Simulation summary

Calculations on a neutral Si-on-N antisite (SiN) (next to 2 Ge and 1 Si) in ordered Ge<sub>1.5</sub>Si<sub>1.5</sub>N<sub>4</sub> (P-6) (28-atom host supercell) with revTPSS yield a computed maximum bandgap in the neighbourhood of the Fermi energy of 2.171 eV and a computed HOMO-LUMO gap of 0.000 eV.
Calculations on Ag substituting for Mg in SrMg2Sb2 (P-3m1) (1 in 12) with DFT (PBEsol) yield a substitution energy of 1.3 eV.